formula; symmetry; system; lab value; functional; remark; result
NaI; Fm-3m; at 1.5 GPa; NaI (Fm-3m) at ambient pressure: band gap 5.86 eV; GW (G0W0@PBE); -; computed bandgap 5.75 eV
Ga2AsSb; P-4m2; on the lattice of In2AsSb; -; DFT (PBEsol); -; bulk modulus B 21 GPa
trigonal Cu3CdS4; P3m1; -; -; DFT (PBE); -; near-Fermi-level density of states (DOS, window half-width ≈ 0.2 eV) 0.743 states/eV per atom
monoclinic ordered Ta0.5Nb0.5N; Cm; (010)-plane biaxial strain: -3%; -; r2SCAN meta-GGA; -; "near-Fermi-level density of states (DOS, window half-width ≈ 0.4 eV) 0.455 states/eV per atom; energy difference ΔE with respect to the unstrained lattice 19.94 meV atom⁻¹; avg. in-plane stress (+ = tension) -7.277 GPa"
monoclinic NiIrRu2Si8; P2/m; (001)-plane biaxial strain: +1%; -; r2SCAN meta-GGA; -; atomic volume 14.6 Å^3/atom
monoclinic ordered Ge0.5Si0.5O2; Cc; (100)-plane biaxial strain: -1%; -; r2SCAN meta-GGA; -; computed bandgap 5.35 eV
tetragonal lithium chloride; I4/mmm; -; LiCl (rock-salt, Fm-3m): band gap 9.5 eV (approximate); HSE06@PBE; -; computed lowest direct bandgap 7.196 eV
cubic cesium auride; Pm-3m; uniaxial strain ∥ [111]: -2.25%; -; r2SCAN meta-GGA; -; reciprocal of the direction-averaged inverse hole effective mass 0.133 mₑ
Ba3Ti2O7; Fmm2; +1% biaxial strain in the (001) plane; -; DFT (PBEsol); -; atomic volume 14.2 Å^3/atom
hexagonal Sn3Ti5; P63/mcm; (0001)-plane biaxial strain: +1.2%; -; DFT (PBE); -; strain component in the direction normal to (0001) -0.511 %
tetragonal SnInCu6; P4/mmm; -; -; DFT (PBE); -; "a-axis length 3.870 Å; unit-cell edge length c 7.766 Å; ρ 8.775 g/cm^3; mean nearest-neighbour (NN) spacing 2.737 Å"
monoclinic Ni3GeSi2; Pm; uniaxial strain ∥ [001]: -1%; -; r2SCAN meta-GGA; doubtful: the k-mesh, or the interpolation on it, may be too coarse; "energy difference ΔE with respect to the unstrained lattice 0.584 meV atom⁻¹; uniaxial normal stress (compression negative) -1.106 GPa"